| Crystal | Symmetry | System | Theory | Result |
|---|---|---|---|---|
| VPbTl2O4 | Pnma | - | r²SCAN+U | ΔE_f -1.57 eV atom⁻¹ |
| AuAlO2 | P42/mmc | - | r²SCAN+rVV10 | density 7.86 g/cc; energy relative to competing phases 181 meV per atom; E_coh per atom 5.27 eV atom⁻¹ |
| Ir8NbLi | Cm | (001) facet | DFT (r2SCAN) | surface energy γ 2.18 J m⁻² |
| ordered Mg0.5Hg0.5Sb | P2_1/c | - | hybrid DFT (HSE06) | calculated direct band gap 0.65 eV |
| Mg5Ge4Te9 | P-3m1 | - | HSEsol | volume per atom 25.9 A^3/atom |
| Ca4FeAl5Si6O26H2 | Pm | - | r²SCAN+U | ΔE_f -3.11 eV atom⁻¹ |
| Sn2KCsSb2 | P3m1 | temperature: 300, bands: hse06, carriers: electrons, doping: 19 | phonons at Γ and the response to a field (r²SCAN+rVV10) | static dielectric constant ε_s (AMSET input) 12.0; effective polar phonon frequency in energy units 13 meV |
| ordered Zr0.5Ti0.5B2 | P6/mmm | spin-orbit: if heavy | phonons alone in r²SCAN, at 300 K | intrinsic (phonon-limited) resistivity ρ_e-ph at T = 300 K (r²SCAN plus SOC correction, if any) 5.89 micro-ohm cm; r2SCAN electron mean free path at 300 K, including any spin-orbit correction 42.1 nm |